DFT results

crystal & symmetry & system & method & result \\
\hline
MnSnN2 & P3m1 & +0.75% biaxial strain in the (0001) plane & DFT (LDA) & density of states within about 0.2 eV of the Fermi energy 0.491 states/eV per atom; degree of spin polarisation around E_F -22.92 %; largest local spin magnetic moment μ_spin 2.192 Bohr magnetons \\
Pt3NiAl4 & R3 & +0.5% biaxial strain in the (0001) plane & DFT-PBEsol & density of states within about 0.2 eV of the Fermi energy 0.193 states/eV per atom; E_strained − E_unstrained 0.712 meV atom⁻¹; mean in-plane stress (negative in compression) 1.579 GPa \\
TaVSe5 & Pm & - & DFT-PBE & density of states within about 0.2 eV of the Fermi energy 0.699 states/eV per atom; degree of spin polarisation around E_F 39.14 %; largest local spin magnetic moment μ_spin 0.931 Bohr magnetons \\
NiHgGe4 & P4/mmm & at 6 GPa & DFT (LDA) & density of states within about 0.2 eV of the Fermi energy 0.522 states/eV per atom \\
BaAgNiP2 & I-4m2 & - & DFT-PBE & density of states within about 0.2 eV of the Fermi energy 0.632 states/eV per atom \\
BaHgPb & C2/m & - & DFT (r2SCAN) & density of states within about 0.2 eV of the Fermi energy 0.195 states/eV per atom \\
HfTi4C2N3 & R3m & -0.5% biaxial strain in the (0001) plane & DFT (r2SCAN) & density of states within about 0.2 eV of the Fermi energy 0.275 states/eV per atom; E_strained − E_unstrained 1.075 meV atom⁻¹; mean in-plane stress (negative in compression) -3.064 GPa \\
LaIr5 & P6/mmm & - & LAK & density of states within about 0.2 eV of the Fermi energy 1.150 states/eV per atom \\
PbAl2SnO6 & P-3m1 & - & DFT (LDA) & density of states within about 0.2 eV of the Fermi energy 0.111 states/eV per atom \\
TaNbC2 & P-6m2 & on the lattice of TaNbN2 & DFT-PBE & density of states within about 0.2 eV of the Fermi energy 0.782 states/eV per atom \\
CuBi & P63/mmc & - & DFT-PBE & density of states within about 0.2 eV of the Fermi energy 0.418 states/eV per atom; mean magnitude of the group velocity on the Fermi surface 8.600 10⁵ m/s \\
D03 LaMg3 & - & - & DFT-PBE & density of states within about 0.2 eV of the Fermi energy 0.517 states/eV per atom; mean magnitude of the group velocity on the Fermi surface 5.489 10⁵ m/s \\
GeSSe & P-3m1 & - & DFT-PBE & density of states within about 0.2 eV of the Fermi energy 0.198 states/eV per atom \\
InGaNSb & R3m & +2.4% biaxial strain in the (0001) plane, other dimensions held & DFT-PBEsol & density of states within about 0.2 eV of the Fermi energy 0.223 states/eV per atom; mean in-plane stress (negative in compression) 3.462 GPa \\
Zr4CN3 & Cmmm & +1.5% biaxial strain in the (001) plane, other dimensions held & DFT-PBE & density of states within about 0.2 eV of the Fermi energy 0.295 states/eV per atom; E_strained − E_unstrained 9.433 meV atom⁻¹; mean in-plane stress (negative in compression) 8.107 GPa \\
half-Heusler CoMnSb & - & - & DFT-PBEsol & density of states within about 0.2 eV of the Fermi energy 0.531 states/eV per atom; mean magnitude of the group velocity on the Fermi surface 3.606 10⁵ m/s; degree of spin polarisation around E_F 96.49 %; largest local spin magnetic moment μ_spin 3.056 Bohr magnetons; polarization-averaged intraband plasma energy 3.581 eV; bulk resistivity × MFP, directional mean 14.82 10⁻¹⁶ Ω m² \\